Calculated properties

| Compound | Symmetry | Functional | Strongest infrared line [cm-1] | Strongest infrared line's intensity [km/mol] | Total infrared intensity [km/mol] | Highest polar longitudinal frequency [cm-1] |
|---|---|---|---|---|---|---|
| Sr2CoPN | P21/m | r²SCAN and HSE06 | 282 | 1556 | 3748 | 748 |
| InAl2F9 | P321 | r²SCAN | 615 | 1413 | 3999 | 759 |
| Li8Ta2O9 | P-1 | r²SCAN | 612 | 897 | 14916 | 842 |
| ZnMnSnF6 | P-31c | r²SCAN+U and HSE06 | 310 | 833 | 2960 | 451 |